Simulation summary

PBEsol predicts that Ge-alloyed polar Pca2₁ ZrO2 with Ge on 6.25% of cation sites (biaxially strained (-1%) (111) film, single Zr30Ge2O64 SQS, coherent polarization reversal, O-crossing path through Pbcm (cation planes traversed)) (remark: the same calculation in r2SCAN+rVV10 missed its lab check; real films switch at far lower fields) has an intrinsic coercive field from the path's steepest slope (forward) of 15.8 MV/cm and an intrinsic coercive field from the path's steepest slope (backward) of 16.3 MV/cm. r2SCAN+rVV10//rev-vdW-DF2 predicts that the reaction CH3N(C)CH2* → CH2N(C)CH2* + H* on Ni-terminated δ-Ni2Si(100) (axes b < a < c) (remark: the same calculation in rev-vdW-DF2 missed its lab check) has an activation barrier from the adsorbed reactant of 0.84 eV. r2SCAN-D4//ωB97X-D3(BJ) gives H atom loss on electron ionization of gaseous VH4 leaving a rearranged VH3⁺ cation and 2 free electrons (remark: not checked against measurements) a thermochemical threshold energy at 0 K of 8.87 eV. r2SCAN predicts that interstitial C in Ti5Si3 (space group P63/mcm) (remark: not checked against measurements) has a formation energy relative to that of C's most stable site (extreme Ti-rich limit, where a native defect costs no energy) of 0.00 eV, a formation energy relative to that of C's most stable site (extreme Si-rich limit, where a native defect costs no energy) of 0.00 eV and a formation energy relative to that of C's most stable site (chemical potentials midway between their two extremes) of 0.00 eV. transition-state theory on CCSD(T)//PBE0-D3(BJ) with Lindemann falloff gives the gas-phase reaction Ni(CH2CHCH2)Cp → NiHCp + CH2CCH2 (remark: the same calculation in ωB97M-V missed its lab check on main-group rates; the saddle lies below the separated products; a large T1 diagnostic; the program warned about an electronic state; a bond opens before this saddle, over an unknown barrier; the products need a change of spin) a log10 of an upper bound on the rate constant in s⁻¹ (300 °C, in 100 Pa of N2) of -10.4. vdW-DF2 gives AlMe3 adsorbed on bare W(110) (coverage 0.88 per nm², reacted: split into AlCH3 (on W) and 2 × CH3 (on W), 2 Al-C bonds opened) (remark: the same calculation in r2SCAN+rVV10 missed its lab check; counts from the monomer, though the vapour can be largely dimers; other products may be lower) a reactive adsorption energy from the gas (negative if exothermic) of -1.58 eV. r2SCAN predicts that polar orthorhombic ZrO2 (space group 29) with cation-site Zn at 6.25% and compensating O vacancies on 3.12% of the O sublattice (fully relaxed, one Zr30Zn2O62 SQS, uniform shift-across (SA) switching path through Pbcm, O passing through the cation planes) (remark: not checked against measurements; includes an atom's hop to another site) has a switching barrier of 141.4 meV per formula unit, an energy of the reversed state relative to the start, with the dopants left in place of 24.7 meV per formula unit and a spontaneous polarization (half the charge switched along c) of 73.0 μC/cm². r2SCAN+rVV10 gives the reaction O-H* + (O)2Zr(NMe2)2* → (O)3Zr(NMe2)* + HNMe2 (later ligand exchange; following O-H* + Zr(NMe2)4 → O-Zr(NMe2)3* + HNMe2 and then O-H* + O-Zr(NMe2)3* → (O)2Zr(NMe2)2* + HNMe2; the grafted Zr is bonded to four O of the surface) on hydroxylated m-ZrO2(-111), OH_br density = 4.5 nm⁻² (br = bridging) (1.33 nm² simulation cell) (remark: may be largely strain; the initial surface has a lower form) a zero-point correction to the reaction energy (to the separated products) of -0.01 eV. RPBE ΔSCF on r2SCAN+rVV10 geometries predicts that a surface Ti atom (bonded to 8 Si, and to Cl and Al of the adsorbate; 0.1 Å above the adsorbate-free surface's top heavy atom) beside reacted AlCl3 (inserted into a surface bond) on bare C54-TiSi2(001) (coverage 0.64 per nm²) (remark: its lab check passed, but had no case like this; the thin slab distorts; the surface is metastable, as it has a lower form; other products may be lower) has a core-level Ti 2p3/2 binding-energy shift (relative to the substrate's own line) of 0.73 eV. r2SCAN+rVV10 predicts that the etch step (*O)3Si(OH) + HF(g) + HF(g) → (*O)2SiF(OH) + *OH + HF(g) (HF breaking the Si-O back bond, with a second HF as the proton's relay) on a-SiO2 (1.4 free OH nm⁻²) (scission of the 1.66 Å bond at the Si with starting Si-O bonds of 1.62, 1.64, 1.64 and 1.66 Å, in-plane cell area 1.45 nm²) (remark: this method missed its lab check on barriers; a higher saddle may lie on the way; one patch of a glass that a learned potential made; one site of one small amorphous model; other bonds change too; the surface is metastable, as it has a lower form) has an activation barrier (from the adsorbed state) of 1.41 eV, a transition-state energy (relative to the separated reactants) of 0.03 eV and a reverse barrier (from the adsorbed products) of 2.90 eV. ωB97M-V//ωB97X-D3(BJ) gives the gas-phase dissociation Ga(EtCp)Me⁺ → GaMe⁺ + EtCp (remark: not checked against measurements) a dissociation energy at 0 K of 3.77 eV. r2SCAN predicts that a Zn atom (bonded to 4 O; to 5 O without the defect; 2.30 Å from the defect) at an O vacancy holding one H (charge +1; as H on metal; the missing O was bonded to 1 In, 1 Ga and 2 Zn; nearest metals Zn at 1.8 Å, In at 2.2 Å, Zn at 2.3 Å, Zn at 3.0 Å and Ga at 3.1 Å) in amorphous InGaZnO4 generated with a cooling rate of 3 K/ps (remark: not checked against measurements; a learned potential made the glass; without the cell's charged background, about 0.2 eV higher per unit of positive charge; with the core hole its sign may differ) has an initial-state Zn 1s binding-energy shift (relative to its element's mean in the defect-free film) of 0.24 eV and an initial-state Zn 1s binding-energy shift (relative to the same atom without the defect) of 0.30 eV.